DFT results

| Formula | Case | Method | Remark | Most stable defect charge state with the Fermi energy at the valence-band maximum of InP [e] | q(EF = E_CBM), InP [e] |
|---|---|---|---|---|---|
| O vacancy in the interfacial region between Al2O3 and the In-terminated InP(001) substrate | 0.1 Å into the amorphous Al2O3 from interface 1, the upper cation-terminated (001) face of InP against Al2O3 | r2SCAN | one site in one model; shallow levels aren't counted; includes a wider rearrangement of the stack; a lower structure may be missing | 2 | 0.00 |